Computed values

Compound, System, Method, Remark, Result
P adatom on Rh(211), -, RPBE//rev-vdW-DF2, the same calculation in rev-vdW-DF2 missed its lab check, ΔE_form (ref. PH3(g) and H2(g)) -2.42 eV
SiCl2I adspecies on the Si termination of NiSi2(111), -, RPBE//rev-vdW-DF2, the same calculation in rev-vdW-DF2 missed its lab check, "formation energy with HCl(g), SiH4(g), HI(g) and H2(g) as reference species -2.22 eV"
an O vacancy near the interface of HfO2/SiO2 on Si(001), "4.5 Å into the amorphous HfO2 from interface 2, the first interface of SiO2 with HfO2, at a site bonded to 3 Hf, Fermi level at the VBM of Si, against O2 molecules", HISS, one site in one model; a nearby site is lower; a lower state of another sort isn't counted; not converged with the cell's size; not checked against measurements, E_form(q = +1) 5.33 eV
CH3CH2CH2CH2 adspecies on the Al termination of Al3Ti(110), -, optB88-vdW//rev-vdW-DF2, the same calculation in rev-vdW-DF2 missed its lab check, ΔE_form (ref. CH4(g) and H2(g)) 2.20 eV
nitrogen incorporated in place of oxygen in a low-density amorphous InGaZnO4 network (mass density 5.24 g/cm³), "O site with Ga, Zn and In neighbors at 1.91, 1.95 and 2.17 Å in the pristine host, Fermi level at the CBM, relative to ½N2 and ½O2", HSE06 (relaxed in HSE06), "a learned potential made the glass; not checked against measurements, and a related check on crystals missed; one site in one model", "E_form, charge state +1 6.26 eV; E_form, charge state 0 4.43 eV; E_form, charge state -1 3.29 eV"
an O vacancy near the interface of HfO2 on Si(001), "4.2 Å into the amorphous HfO2 from interface 2, the lower (001) face of Si against HfO2, at a site bonded to 3 Hf, Fermi level at the VBM of Si, against O2 molecules", DFT (r2SCAN), one site in one model; the defect moves or rebonds away from this site; not converged with the cell's size; a lower structure may be missing; not checked against measurements, E_form(q = +2) 4.12 eV
"O_i defect in amorphous In-Ga-Zn oxide, cation ratio In:Ga:Zn = 2:1:3", "at a site where it rests at charge 0 as a peroxide ion, with O bonded to Zn at 1.90 Å, Zn at 2.05 Å, and O bonded to Zn at 2.08 Å, Zn at 2.12 Å, In at 2.14 Å, Fermi level at the conduction band minimum, against ½O2", hybrid DFT (HSE06), "a learned potential made the glass; not checked against measurements, and a related check on crystals missed; one site in one model", "E_form, charge state 0 0.85 eV; E_form, charge state -2 -1.11 eV"
Sc(CH3NC(CH3)NCH2)(Me-amd)2 adsorbed on Al/Sc-terminated Al3Sc(111), "Me-amd: N,N'-dimethylacetamidinate", r2SCAN+rVV10//rev-vdW-DF2, the same calculation in rev-vdW-DF2 missed its lab check, "formation energy referenced to solid Sc and gas-phase CH4, NH3 and H2 9.15 eV"
Mo((CH3)3CN)2(CH3NCH2)(N(CH3)2) adsorbed on Si-terminated hexagonal MoSi2(10-11), -, rev-vdW-DF2, this method missed its lab check, "formation energy referenced to solid Mo and gas-phase CH4, NH3 and H2 8.02 eV"
an O vacancy near the interface of amorphous Hf0.5Zr0.5O2 on amorphous SiO2, "2.7 Å into the amorphous Hf0.5Zr0.5O2 from interface 1, at a site bonded to 2 Hf + 1 Zr, Fermi level at the VBM of amorphous Hf0.5Zr0.5O2, against O2 molecules", DFT (r2SCAN), one site in one model; includes a wider rearrangement of the stack; not converged with the cell's size; a lower structure may be missing; not checked against measurements, E_form(q = +2) -0.99 eV
"near-interfacial V_O in an amorphous HfO2/In3GaZn2O8 bilayer, both layers amorphous", "interface 1, depth 5.0 Å into a-In3GaZn2O8, CN(Ga) = 3, CN(Zn) = 1, Fermi energy at the a-In3GaZn2O8 VBM, molecular O2 as reference", hybrid DFT (HSE06), one site in one model; not checked against measurements, E_form(q = 0) 3.79 eV
an O vacancy near the interface of amorphous Al2O3 on amorphous In3GaZn2O8, "0.4 Å into the amorphous Al2O3 from interface 1, at a site bonded to 3 Al, Fermi level at the VBM of amorphous In3GaZn2O8, against O2 molecules", DFT (r2SCAN), one site in one model; not checked against measurements, E_form(q = 0) 6.31 eV
CCHCHCCHO/Ir(111) adsorption system, -, rev-vdW-DF2, this method missed its lab check, "formation energy referenced to gas-phase CH4, H2O and H2 5.20 eV"
C_i near the SiO2/4H-SiC(1-100) interface, "0.1 Å into the amorphous SiO2 from interface 1, bonded to 1 C + 1 O + 1 Si at charge +2, bonded to 1 C + 3 Si at charge -2, Fermi level at the VBM of 4H-SiC, against graphite", DFT (r2SCAN), one site in one model; includes a wider rearrangement of the stack; not checked against measurements, E_form(q = 0) 3.32 eV
Al(C2H5)(hfac) adsorbed on Al-terminated θ-CuAl2(001), hfac: hexafluoroacetylacetonate, r2SCAN+rVV10//rev-vdW-DF2, the same calculation in rev-vdW-DF2 missed its lab check, formation energy w.r.t. Al(s) + CH4(g) + H2O(g) + HF(g) + H2(g) 7.69 eV
CCHCCH2O/Ru(10-11) adsorption system, -, r2SCAN+rVV10//rev-vdW-DF2, the same calculation in rev-vdW-DF2 missed its lab check, "formation energy referenced to gas-phase CH4, H2O and H2 3.66 eV"
TiCl2 on the Si-terminated (111) surface of C54-phase TiSi2, -, rev-vdW-DF2, "this method missed its lab check; some starts fell apart, so it may be short-lived", "formation energy (reference species: Ti(s), HCl(g), H2(g)) -3.56 eV"
CH3CCHC(CH3)O* on Al/Co-terminated CoAl(110), -, RPBE//rev-vdW-DF2, the same calculation in rev-vdW-DF2 missed its lab check, "formation energy referenced to gas-phase CH4, H2O and H2 6.14 eV"
self-trapped holes (a peroxide at charge +2) in amorphous In-Zn oxide (In:Zn = 2:1), "on atoms within a few Å of an O site at the top of the valence band, originally bonded to Zn at 1.89 Å, In at 2.05 Å, Zn at 2.10 Å, In at 2.19 Å, Fermi level at the conduction band minimum, against the perfect film", HISS, "a learned potential made the glass; not checked against measurements, and a related check on crystals missed; one site in one model; includes a lasting rearrangement of the glass", "E_form, charge state +2 3.38 eV"
an O vacancy in amorphous In-Ga-Zn oxide (In:Ga:Zn = 1:4:1), "mean over sites, Fermi level at the conduction band minimum, against ½O2", HSE06 (relaxed in HSE06), "a learned potential made the glass; not checked against measurements; some of its traps are shallow in r2SCAN, and may ionise in a larger cell", "E_form, charge state 0 3.70 eV"
Co(CH3N(CH2)CH2CH2N(CH3)CH3)/CoSi2(111) (Si-terminated), -, r2SCAN+rVV10//rev-vdW-DF2, the same calculation in rev-vdW-DF2 missed its lab check, "formation energy referenced to solid Co and gas-phase CH4, NH3 and H2 4.88 eV"
Ta((CH3)3CNH)(NH) adsorbed on N-terminated ε-TaN(10-11), -, optB88-vdW//rev-vdW-DF2, the same calculation in rev-vdW-DF2 missed its lab check, "formation energy referenced to solid Ta and gas-phase CH4, NH3 and H2 -0.35 eV"
interstitial O in non-crystalline In-Ga oxide of metal ratio In:Ga = 3:1, "site hosting a peroxo group at defect charge 0, one O neighboring Ga at 1.90 Å and In at 2.24 and 2.45 Å, its partner In at 2.18 and 2.28 Å, Fermi level at the bottom of the conduction band, with respect to 1/2 O2", HSE06 (relaxed in HSE06), "a learned potential made the glass; not checked against measurements, and a related check on crystals missed; one site in one model", "E_form, charge state 0 0.89 eV; E_form, charge state -1 0.90 eV; E_form, charge state -2 -0.34 eV"
"surface-bound Al(N(CH3)3) on IrAl (110), Al/Ir-terminated", -, RPBE//rev-vdW-DF2, the same calculation in rev-vdW-DF2 missed its lab check, "formation energy referenced to solid Al and gas-phase CH4, NH3 and H2 1.49 eV"